Simulation summary

TiWSi4 in C2/m, (100)-oriented surface, 13.6 Å film by r²SCAN -> E_vac − EF 4.6 eV
Y2InP in R-3m, (11-20)-oriented surface, 7.7 Å film by r²SCAN -> E_vac − EF 3.0 eV
Y2CuGa in P4/mmm, (110)-oriented surface, 4.9 Å film by LDA -> E_vac − EF 3.4 eV
ScTiCo2 in Fm-3m, (110)-oriented surface, 4.3 Å film by GGA-PBEsol -> E_vac − EF 3.7 eV
Pd5Sn, film, in (110) orientation,, about 9 Å thick ({111} on the underlying cubic axes), with Pt for the outermost Pd by r²SCAN -> E_vac − EF 5.4 eV
LaPdGa4 in Cmcm, (110) surface, 12.5 Å film by BEEF-vdW -> E_vac − EF 3.7 eV
Ir5Al6 in Immm, (001)-oriented surface, 12.7 Å film by r²SCAN -> E_vac − EF 4.8 eV
WTaAs3 in C2/m, (100)-oriented surface, 5.5 Å film by HSE12s -> E_vac − EF 5.0 eV
PuOs2Si2 in I4/mmm, (100) surface, 8.2 Å film by LDA -> E_vac − EF 4.7 eV
ScZr5Ru4 in P4/mmm, (110)-oriented surface, 9.2 Å film by r²SCAN+rVV10 -> E_vac − EF 4.1 eV
BaNiSi in Cmce, (001)-oriented surface, 15.0 Å film by GGA-PBEsol -> E_vac − EF 3.9 eV
Nb2Mo3Si10 in Fmmm, (001)-oriented surface, 11.4 Å film by r²SCAN+SOC -> E_vac − EF 3.7 eV
Hf2Zr3Se4Te6 in Cm, sheet, 2 layers by vdW-DF3-opt2 -> E_vac − EF 5.1 eV
CaLaS2 in P4/mmm, (110)-oriented surface, 17.2 Å film by WC -> E_vac − EF 2.2 eV
CaAu2GaAl in I-4m2, (100)-oriented surface, 8.3 Å film by v2-sregTM -> E_vac − EF 4.0 eV
Sn2SiGe2 in C2/m, (110)-oriented surface, 9.7 Å film by vdW-DF-cx -> E_vac − EF 4.4 eV